Simulation summary

Task: estimate the r2SCAN+rVV10 result for KLiAs2 (C2221).
Answer: heat of formation -0.59 eV/atom